[DFT-r2SCAN] 4H-SiC (P63mc), Na on Si's site, 4H polytype, quasi-cubic (k) Si site, charge -3: radial distance R of the 3 nearest C atoms from Na = 2.18 Å, Na–C bond-stretching stiffness for each of the 3 C atoms closest to Na = 6.2 eV/Å², separation between sodium and its 4th closest neighboring carbon atom = 2.21 Å, Na–C stretching force constant for the 4th nearest C atom = 5.6 eV/Å²